DFT results

RPBE predicts that Ir (fcc) sigma-3 (111)[1-10] symmetric tilt grain boundary containing Si (1 solute atom per 0.77 nm²) (remark: the same calculation in r2SCAN missed its lab check) has a minimum segregation energy over all sites, relative to a substitutional site in bulk Ir (negative if bound) of -0.12 eV.

DFT-r2SCAN predicts that Cu at the Ir/β-Si3N4 coincidence phase boundary, (111) plane of Ir against (0001) plane of β-Si3N4 (area per solute 1.60 nm², supercell with 25:3 surface cells, rotation angle 30°, in-plane strains in Si3N4 of 3.2% and 3.2%) (remark: not checked against measurements; an idealized interface, with no sites tried inside the Si3N4) has a minimum segregation energy over all sites, relative to a substitutional site in bulk Ir (negative if bound) of -0.79 eV.

RPBE+D4 gives Th at the coincidence interface of Ir(111) with two sheets of graphene (one solute atom per 0.83 nm², matched at 13:16 surface cells, rotated by 13.9°, graphene strained by -0.5% and -0.5%) (remark: not checked against measurements; an idealized interface, with no sites tried inside the graphene) a minimum segregation energy over all sites, relative to a substitutional site in bulk Ir (negative if bound) of -4.58 eV.

DFT-r2SCAN predicts that Ru at the Ir(111)/α-quartz SiO2(0001) coincidence interface with O-terminated SiO2 (substitution at the most open Ir site, coverage one solute per 0.83 nm², 13 and 4 surface cells matched, relative rotation 13.9°, SiO2 strained -0.4% and -0.4%) (remark: not checked against measurements; an idealized interface, with no sites tried inside the SiO2; the partner has distorted) has an energy of the segregated solute minus that of the solute on a substitutional site in bulk Ir of 0.06 eV.

DFT-r2SCAN gives Cl at the coincidence interface of Ir(111) with Ta-terminated WC-type TaN(0001) (one solute atom per 1.02 nm², matched at 16:13 surface cells, rotated by 13.9°, TaN strained by 2.7% and 2.7%) (remark: not checked against measurements; an idealized interface, with no sites tried inside the TaN) a minimum segregation energy over all sites, relative to a substitutional site in bulk Ir (negative if bound) of -1.29 eV.

DFT-PBEsol gives S at the coincidence interface of Ir(111) with bcc Ta(110) (one solute atom per 0.77 nm², matched at 6:5 surface cells, rotated by 19.5°, Ta strained by 0.8% and -1.3%) (remark: not checked against measurements; an idealized interface, with no sites tried inside the Ta) a minimum segregation energy over all sites, relative to a substitutional site in bulk Ir (negative if bound) of -1.54 eV.

DFT-r2SCAN gives Cl at the Ir(111)/TiN(001) coincidence interface (Ir-site substitutional solute 1.3 Å off the interface plane, 1 solute per 1.02 nm², 16:11 surface-cell ratio, 4.3° in-plane rotation, TiN under 3.6% and 0.3% strain) (remark: not checked against measurements; an idealized interface, with no sites tried inside the TiN) an energy of the segregated solute minus that of the solute on a substitutional site in bulk Ir of -2.27 eV.